DFT results

In2GeTe in I-42d, +1.6% biaxial (001) strain at constant perpendicular cell length | vdW-DF-cx | calculated bandgap energy: 0.00 eV